a single F adatom on Pt(111)
functional: r2SCAN+rVV10
remark: the program warned about an electronic state
distance to the nearest Pt atom (at the easiest hop's saddle): 2.07 Å
height above the clean surface's outermost atom (at the easiest hop's saddle): 1.66 Å
Bader charge (at the easiest hop's saddle): -0.59 e
magnitude of its Hirshfeld spin moment (at the easiest hop's saddle): 0.00 μB

one tungsten adatom on a 1×1 commensurate platinum overlayer two atomic layers thick on Ru(0001)
functional: r2SCAN+rVV10
remark: the adatom is metastable, as it's lower once it enters or rearranges the surface; the added element's arrangement is assumed
distance to the nearest Pt atom (at its lowest site): 2.32 Å
height above the clean surface's outermost atom (at its lowest site): 1.75 Å
Bader charge (at its lowest site): 1.07 e
magnitude of its Hirshfeld spin moment (at its lowest site): 0.00 μB